Calculations on a vacancy of Al next to interstitial H in alpha-Al2O3 (space group R-3c) (charge 0, spin 1, about C1 symmetry) with PBEsol on HSE06 geometries (remark: the ground state is unsure) yield an integrated spin density summed over all Al sites of -0.01 electrons, an integrated spin density summed over all H sites of 0.00 electrons and an integrated spin density summed over all O sites of 2.01 electrons.